First-principles data

- MgCu3Zn2 (P4/mmm): r²SCAN volume 13.3 Å³/atom
- Ca6La6ScGa6Al6Hf6SbO48 (R-3): r²SCAN magnetic moment 0.00 μB/atom
- BeAl2Se4 (Pmn21): ensemble Monte Carlo (on r2SCAN's valleys corrected by HSE06) drift velocity of electrons at 100 kV/cm 1.32 10⁷ cm/s
- B-niobium pentoxide: Boltzmann equation in r2SCAN share of the lattice thermal conductivity that is tunnelling between modes at 300 K by the Boltzmann equation in r2SCAN 7.00 %, ratio of the lattice thermal conductivity in r2SCAN at 300 K in the best direction to that in the worst 1.5, lattice thermal conductivity in r2SCAN at 300 K in the worst direction 5.61 W/(m K), mean width of the phonons, as a share of their frequency, in r2SCAN at 300 K 2.1 %, mean lattice thermal conductivity at 300 K by the Boltzmann equation in r2SCAN 7.06 W/(m K) [measured: Nb2O5 (amorphous): thermal conductivity 1.1 W/(m K) (film, 298 K, after heating to 500 C, picosecond thermoreflectance)]
- Sc₂CuLiO₂Se₂ (P4̄m2, #115), temperature: 600, bands: hse06, doping: 21: r2SCAN's bands fitted to HSE06's (with spin-orbit coupling) band gap of the bands used, in HSE06 with spin-orbit coupling, negative for an overlap 2.33 eV
- Bi₂Sr₂O₇ (Imma, #74), wavelength: 430, thickness: 400, diameter: 20, bias: 0.8, gap: HSE06, bands: semilocal: a photodiode's simulation (drift-diffusion, with HSE06's gap and AMSET on r2SCAN's bands) photodiode bandwidth 7.64 GHz, quantum efficiency at 430 nm 93 %, bandwidth-efficiency product 7.12 GHz, saturation current density 2806.1 A/cm²
- Nd₂SrTe₄(110) (P2/m, #10): r2SCAN+rVV10 surface energy 0.55 J/m2
- GaV2O4 (I41/amd): r2SCAN, from the optical spectrum plasma energy of the free electrons 1.73 eV
- Re₃Cu₂O₉ (P6/mmm, #191): r²SCAN density 7.32 g/cm³, energy above competing phases 335 meV/atom, cohesive energy 5.18 eV/atom, states at Fermi level 0.31 per eV per atom
- ZnSc8Ti9N18 (C2/m): r2SCAN, from the optical spectrum plasma energy of the free electrons 4.08 eV
- Ti7MnFe16Si8 (Fm-3m), (111) surface: r²SCAN surface energy 2.75 J/m2
- SnHfSe₄ (P2/c, #13): r2SCAN+rVV10 density 6.47 g/cm³, energy above competing phases 54 meV/atom, cohesive energy 4.43 eV/atom
- SrSiTeO₆(112̄2) (P312, #149): r²SCAN surface energy 1.05 J/m2
- Ba₃Si₄H₂(101̄) (C2/c, #15): r²SCAN surface energy 0.39 J/m2
- CdMg₇O₈ (R3̄m, #166): HSE formation energy -2.55 eV/atom
- Li16Cu5Al11 (I-43m): r²SCAN contrast of the reflectance between polarisations at 633 nm 0 points, redness a* less yellowness b* 45
- Ti₄CaN₅ (R3̄m, #166): r²SCAN density 4.90 g/cm³, energy above competing phases 12 meV/atom, cohesive energy 6.29 eV/atom, states at Fermi level 0.32 per eV per atom
- TmBiO3 (R-3): r²SCAN shear modulus 45 GPa, Young's modulus 116 GPa
- GeTe₃ (P4/mmm, #123): a learned potential, on a structure that the potential relaxed and DFT didn't volume by a learned potential, on a structure that it relaxed and DFT didn't 28.91 Å³ per atom, formation energy by a learned potential, on a structure that it relaxed and DFT didn't 0.061 eV per atom, energy above rivals by a learned potential, on a structure that it relaxed and DFT didn't 100 meV per atom
- Lu₂CaO₄ (Fd3̄m, #227): r2SCAN0 calculated band gap 6.51 eV
- alpha-quartz GeO2 (P3121), (0001) surface: r²SCAN surface energy 0.84 J/m2
- SnInTa₈ (R3̄m, #166): r²SCAN magnetic moment 0.00 μB/atom
- Ca4Sb2S (I-42d): r²SCAN electronic permittivity by r2SCAN 8.08
- Tm₁₁S₁₄ (Cm, #8): r²SCAN lowest plasma frequency of any direction 0.35 eV, highest plasma frequency of any direction 3.12 eV, root-mean-square Fermi velocity 4.57 10⁵ m/s, resistivity times mean free path 36.9 10⁻¹⁶ Ω m², resistivity times mean free path, along the best axis 24.6 10⁻¹⁶ Ω m², spin polarisation of the current, negative for the minority spin 0.00 %
- Mo₃HgSe₆ (C2/m, #12): r2SCAN+rVV10 volume 22.6 Å³/atom
- OF (oxygen monofluoride) (C2, #5): rev-vdW-DF2 formation energy -0.21 eV/atom
- Ge4SeS3 (P-1): r2SCAN+D4 volume 22.0 Å³/atom
- Ca2Al3 (Fdd2): r²SCAN bulk modulus 47 GPa
- tiemannite (mercury selenide): r2SCAN+D4 density 7.95 g/cm³, energy above competing phases 13 meV/atom, states at Fermi level 0.01 per eV per atom [measured: density 8.24 g/cm³ (zincblende)]
- Mo₃V₂O₁₄ (Pna2₁, #33): r2SCAN+U static dielectric constant 28.7
- In₅YN₆ (P3m1, #156): r²SCAN volume 15.6 Å³/atom
- Sc7TiNb2N10 (R-3m): r²SCAN magnetic moment 0.00 μB/atom